Crystal  Symmetry  Functional  Remark  Enthalpy of formation [eV per atom]
Ti4NbN5  C2/m  optB88-vdW  doubtful: it includes the strain energy of another functional's geometry  -1.87
orthorhombic LaGeNO2  I212121, no. 24  PBEsol  -  -1.93